Calculations on a Hf atom (bonded to 5 O at 2.02 to 2.11 Å; 3.3 Å from the defect's centre; 3.5 Å into the amorphous HfO2 from the SiO2/HfO2 interface nearest the channel's lower face) at interstitial H (charge +1; 5.2 Å into the amorphous HfO2 from the SiO2/HfO2 interface nearest the channel's lower face) in a stack of film of HfO2 on SiO2-covered Si(110) with HSE (remark: one small model of the interface; includes a wider rearrangement of the stack) yield an IAO atomic charge of hafnium in the electronic ground state of 1.58 e.